First-principles data

Task: estimate the r2SCAN+D3(BJ) result for Ga4SSe3Te2 in R3m.
Answer: formation enthalpy -0.42 eV per atom